Calculations on K₂SICl₃Br₂ (space group Fmm2, no. 42) with DFT (PBEsol) (remark: without LO-TO splitting) yield a highest phonon wavenumber at q = 0 (without LO–TO splitting) of 329 cm-1.

With HISS, we obtain for K₃CdH₅ (space group I4/mcm, no. 140) a computed minimum vertical band gap of 5.059 eV.

Calculations on Pt (space group R-3m) with r2SCAN meta-GGA (remark: without LO-TO splitting) yield a highest phonon wavenumber at q = 0 (without LO–TO splitting) of 158 cm-1.

With HSE12, we obtain for In₄N₃P (space group I-42m, no. 121) a computed bandgap of 0.56 eV.